1. Y2GaBN4 (P3m1), at 3 GPa: HSE06@PBE calculated E_gap 1.61 eV
2. Ge3Si (P63mc): PBEsol calculated E_gap 0.17 eV
3. trigonal PtFe5 (P-3m1), lattice parameters set to PtCu5 values: PBEsol calculated E_gap 0.00 eV
4. Sn3GeO8 (Immm), +1.5% biaxial strain in the (100) plane: r²SCAN (remark: doubtful) calculated E_gap 1.58 eV
5. KTaO3 (Pm-3m): PBE calculated E_gap 2.11 eV [experiment: band gap 3.5 eV (perovskite)]
6. orthorhombic Mg2CrMoO8 (Amm2): HSEsol calculated E_gap 3.85 eV
7. rhombohedral magnesium iodide (R-3m), (0001)-plane biaxial strain: +3%: GW (G0W0@PBE) calculated E_gap 4.68 eV
8. RuCo3 (P-6m2): WC calculated E_gap 0.00 eV
9. ZrSi5N8 (I-4), on the lattice of GeSi5N8: GFN1-xTB (tight binding) calculated E_gap 1.88 eV
10. orthorhombic Li8SiGeO8 (Amm2), uniaxially strained by +1.6% along [010], zero transverse strain: PBE calculated E_gap 4.50 eV
11. InCuH2O2 (P-4m2), at 4 GPa: PBE+D3(BJ) calculated E_gap 0.00 eV
12. cubic barium aluminum tantalate (Fm-3m): PBEsol calculated E_gap 3.54 eV